* orthorhombic Ga3Pd2Sr (space group #63), (100)-oriented surface: DFT (r2SCAN) (remark: on the SrGa side of (100), S nearest to Sr, H to Ga) barrier to splitting adsorbed H2S in r2SCAN 0.06 eV, transition-state energy for splitting H2S in r2SCAN -0.506 eV
* SrPd2Zn3 (space group P6/mmm), (11-21) surface: DFT (r2SCAN) (remark: on (11−21), S next to Sr, H to Pd) barrier to splitting adsorbed H2S in r2SCAN 0.19 eV, transition-state energy for splitting H2S in r2SCAN -0.374 eV
* tetragonal Pd5CaGe2 (space group #139), (100)-oriented surface: DFT (r2SCAN) (remark: on (100), S next to Ca, H to Pd) barrier to splitting adsorbed H2S in r2SCAN 0.09 eV, transition-state energy for splitting H2S in r2SCAN -0.573 eV
* tetragonal Zn2Ni9Y (space group #127), (001)-oriented surface: DFT (r2SCAN) (remark: on the Ni side of (001), nearest to Ni) barrier to splitting adsorbed H2S in r2SCAN 0.17 eV, transition-state energy for splitting H2S in r2SCAN -0.752 eV
* Er5Pd2Te (space group I4/mcm), (001) surface: DFT (r2SCAN) (remark: on (001), nearest to Er) barrier to splitting adsorbed H2S in r2SCAN 0.21 eV, transition-state energy for splitting H2S in r2SCAN -0.553 eV
* α-Pd3Mg (space group #139), (114)-oriented surface: DFT (r2SCAN) (remark: on (114), next to Pd) barrier to splitting adsorbed H2S in r2SCAN 0.01 eV, transition-state energy for splitting H2S in r2SCAN -0.706 eV
* orthorhombic Ga4NiTm (space group #63), (112)-oriented surface: DFT (r2SCAN) (remark: on (112), S next to Ni and Tm, H to Tm) barrier to splitting adsorbed H2S in r2SCAN 0.31 eV, transition-state energy for splitting H2S in r2SCAN -0.539 eV
* Pd5SnSi (space group P4/mmm), (001) surface: DFT (r2SCAN) (remark: on the Pd side of (001), nearest to Pd) barrier to splitting adsorbed H2S in r2SCAN 0.18 eV, energy of H2S's fragments side by side in r2SCAN -1.43 eV, transition-state energy for splitting H2S in r2SCAN -0.481 eV
* La2Pd3Sn5 (space group Ibam), (101) surface: DFT (r2SCAN) (remark: on (101), S next to La, H to La and Pd) barrier to splitting adsorbed H2S in r2SCAN 0.18 eV, transition-state energy for splitting H2S in r2SCAN -0.418 eV
* Tm3Pd4Ge4 (space group Immm), (121) surface: DFT (r2SCAN) (remark: on (121), S next to Tm, H to Pd and Tm) barrier to splitting adsorbed H2S in r2SCAN 0.07 eV, transition-state energy for splitting H2S in r2SCAN -0.686 eV
* tetragonal Ni2B (space group #140), (211)-oriented surface: DFT (r2SCAN) (remark: on (211), next to Ni) barrier to splitting adsorbed H2S in r2SCAN 0.11 eV, transition-state energy for splitting H2S in r2SCAN -0.808 eV
* ZrNi3Si2 (space group C2/m), (11-3) surface: DFT (r2SCAN) (remark: on (11−3), S nearest to Zr, H to Ni) barrier to splitting adsorbed H2S in r2SCAN 0.14 eV, transition-state energy for splitting H2S in r2SCAN -0.825 eV
* tetragonal InPd7 (space group #139), (114)-oriented surface: DFT (r2SCAN) (remark: on (114), next to Pd) barrier to splitting adsorbed H2S in r2SCAN 0.06 eV, energy of H2S's fragments side by side in r2SCAN -1.75 eV, transition-state energy for splitting H2S in r2SCAN -0.808 eV
* L10 HgPd, (101)-oriented surface: DFT (r2SCAN) (remark: on (101), next to Pd) barrier to splitting adsorbed H2S in r2SCAN 0.45 eV, barrier to splitting gaseous H2S in r2SCAN 0.09 eV, energy of H2S's fragments side by side in r2SCAN -0.55 eV, transition-state energy for splitting H2S in r2SCAN 0.093 eV
* tetragonal GaPd4La2Ge3 (space group #115), (112)-oriented surface: DFT (r2SCAN) (remark: on (112), S next to La, H to La and Pd) barrier to splitting adsorbed H2S in r2SCAN 0.18 eV, transition-state energy for splitting H2S in r2SCAN -0.506 eV
* orthorhombic Cu9Pd2La3 (space group #71), (123)-oriented surface: DFT (r2SCAN) (remark: on (123), S next to La, H to Pd) barrier to splitting adsorbed H2S in r2SCAN 0.07 eV, transition-state energy for splitting H2S in r2SCAN -0.572 eV
* orthorhombic Pd2LuGe (space group #62), (101)-oriented surface: DFT (r2SCAN) (remark: on (101), S next to Lu, H to Pd) barrier to splitting adsorbed H2S in r2SCAN 0.02 eV, transition-state energy for splitting H2S in r2SCAN -0.902 eV
* monoclinic Pt3NiSi4 (space group #11), (012)-oriented surface: DFT (r2SCAN) (remark: on (012), nearest to Si) barrier to splitting adsorbed H2S in r2SCAN 0.02 eV, transition-state energy for splitting H2S in r2SCAN -0.467 eV
* tetragonal SnPt7Si2 (space group #139), (001)-oriented surface: DFT (r2SCAN) (remark: on the Pt side of (001), next to Pt) barrier to splitting adsorbed H2S in r2SCAN 0.05 eV, energy of H2S's fragments side by side in r2SCAN -1.89 eV, transition-state energy for splitting H2S in r2SCAN -0.893 eV
* L12 FePt3 (space group Pm-3m), (111) surface: DFT (r2SCAN) (remark: on (111), nearest to Pt) barrier to splitting adsorbed H2S in r2SCAN 0.07 eV, transition-state energy for splitting H2S in r2SCAN -0.703 eV
* tetragonal Pd8Y (space group #139), (301)-oriented surface: DFT (r2SCAN) (remark: on (301), next to Pd) barrier to splitting adsorbed H2S in r2SCAN 0.09 eV, transition-state energy for splitting H2S in r2SCAN -0.696 eV
* cubic BiPdCe (space group #216), (100)-oriented surface: DFT (r2SCAN) (remark: on (100), S next to Ce and Pd, H to Pd) barrier to splitting adsorbed H2S in r2SCAN 0.12 eV, transition-state energy for splitting H2S in r2SCAN -0.474 eV
* PrPd2Al (space group Pnma), (101) surface: DFT (r2SCAN) (remark: on (101), S next to Pr, H to Pd and Pr) barrier to splitting adsorbed H2S in r2SCAN 0.08 eV, transition-state energy for splitting H2S in r2SCAN -0.683 eV
* tetragonal Pd2Tb5Sb (space group #140), (001)-oriented surface: DFT (r2SCAN) (remark: on the Sb side of (001), S next to Tb, H to Sb and Tb) barrier to splitting adsorbed H2S in r2SCAN 0.09 eV, transition-state energy for splitting H2S in r2SCAN -0.764 eV